Calculated properties

Calculations on Ir(CH2CHCHCH)Cp adsorbed on Ir(100) with rev-vdW-DF2 (remark: this method missed its lab check) yield a formation energy (against Ir(s), CH4(g) and H2(g)) of 6.79 eV.

Calculations on the Rh(PF3) adsorbate on Rh(100) with rev-vdW-DF2 (remark: this method missed its lab check; a ligand is bound by another atom than usual) yield a formation energy (against Rh(s), HF(g), PH3(g) and H2(g)) of -2.30 eV.

With HISS, we obtain for V_O near the interfaces of a HfO2/SiO2 bilayer on Si(001) (2.3 Å into the amorphous SiO2 from interface 3, the second interface of SiO2 with HfO2, at a site bonded to 2 Si, Fermi level at the VBM of Si, against O2 molecules) (remark: one site in one model; includes a wider rearrangement of the stack; not converged with the cell's size; not checked against measurements) a formation energy (charge +2) of 5.68 eV.

Calculations on Al(hfac) adsorbed on Al/Cu-terminated θ-CuAl2(101) (hfac: hexafluoroacetylacetonate) with RPBE//rev-vdW-DF2 (remark: the same calculation in rev-vdW-DF2 missed its lab check) yield a formation energy (against Al(s), H2O(g), CH4(g), HF(g) and H2(g)) of 10.12 eV.